compound & system & method & q$_{Hirshfeld}$(B) [e] & Hirshfeld fragment charge of Cp [e] & net charge on each methyl ligand from Hirshfeld population analysis [e] & Hirshfeld spin density on B & Hirshfeld spin on Cp & unpaired spin population on each methyl ligand from Hirshfeld analysis \\
\hline
gaseous BCpMe2⁺ & doublet, cation of: (cyclopentadienyl)dimethylborane & ωB97X-D3(BJ) & 0.24 & 0.73 & 0.02 & 0.01 & 0.98 & 0 \\